Formula & System & Method & Remark & Static k value perpendicular to the c-axis at fixed strain & Static dielectric tensor component ε_33 at fixed strain \\
\hline
Li and Si co-doped wurtzite GaN (8.33% and 16.7% of cation sites, respectively) & σ = 0, single SQS configuration, Ga36Si8Li4N48 & r2SCAN+rVV10 & not checked against measurements & 9.65 & 10.31 \\
ZnO in the wurtzite structure & (0001)-oriented film, -2% biaxial strain & r2SCAN meta-GGA & not checked against measurements & 8.51 & 9.23 \\
Mg and Ti co-doped wurtzite AlN (8.33% and 8.33% of cation sites, respectively) & film orientation (0001), +2% biaxial strain, Al40Mg4Ti4N48 simulation cell, one quasi-random structure & r2SCAN+rVV10 & not checked against measurements & 8.92 & 11.71 \\
Zn0.67Mg0.33O (wurtzite), La content 8.33% of cation sites, compensating cation vacancies 4.17% of cation sites & σ = 0, single SQS configuration, Zn26Mg16La4O48 & DFT (PBEsol) & not checked against measurements & 11.40 & 12.70 \\